First-principles data

| Formula | Symmetry | System | Theory | Remark | Result |
|---|---|---|---|---|---|
| AuKSeO$_6$ | P312 | - | LDA | - | calculated VBM–CBM gap 1.42 eV |
| InBe4Au3 | R3 | - | PBE | - | formation energy per atom 0.02 eV/atom |
| ordered MnSb$_{0.75}$As$_{0.25}$ | P$\bar{6}$m2 | - | LDA | - | magnetic moment per atom 1.64 Bohr magnetons per atom |
| NiPt$_3$GeSi$_3$ | Pm | - | r2SCAN+rVV10 | doubtful: it includes the strain energy of another functional's geometry | formation energy per atom -0.58 eV/atom |
| Cu$_3$AuO$_2$ | R$\bar{3}$m | - | SevenNet-l3i5 (machine-learned potential) | - | isotropic shear modulus μ (Hill approximation) 2.84 GPa; VRH Young's modulus 8.43 GPa; elastic stiffness coefficient c$_{11}$ 114.2 GPa; elastic stiffness coefficient c$_{12}$ 105.7 GPa; elastic stiffness coefficient c$_{13}$ 96.63 GPa; elastic stiffness coefficient c$_{33}$ 86.73 GPa |
| CuInO2 | I4mm | at 8 GPa | r2SCAN+D4 | - | DOS near E$_F$ (about ±0.2 eV) 0.204 states/eV per atom; avg. Fermi velocity v$_F$ 5.513 10⁵ m/s |
| arsenic | Pm$\bar{3}$m | - | LDA | - | DOS near E$_F$ (about ±0.2 eV) 0.398 states/eV per atom |
| Sc2GaAlO6 | R3 | - | r2SCAN | - | directionally averaged hole effective mass (harmonic mean) 1.621 mₑ |